{"compound": "α-cristobalite SiO2(101) with 4.9 single silanols per nm²", "system": "band of the symmetric Mo-Cl stretch of Cl bonded to Mo (one mode per cell) at the reacting site before the step O-MoCl4* + BEt3 → O-MoEtCl3* + BEt2Cl (earlier: MoCl5 binds at O-H and loses Cl as HCl), 1.6 nm² cell", "method": "r2SCAN+rVV10", "remark": "such values missed their lab check in r2SCAN+rVV10; less sure, as it couples to atoms that were held", "ν̃_harm [cm-1]": 401, "vibrational wavenumber in the harmonic approximation with hydrogen exchanged for deuterium [cm-1]": 402}
{"compound": "Si(100)-(2×1):H,NH2 (one of each per dimer, NH2 at the same end of every dimer in a row)", "system": "band of the wag of NH2 bonded to Si (2 modes per cell) at the reacting site before the step N-H* + Hf(NEtMe)4 → N-Hf(NEtMe)3* + HNEtMe, cell area 1.2 nm²", "method": "GGA-PBEsol", "intensity-weighted mean harmonic frequency [cm-1]": 522}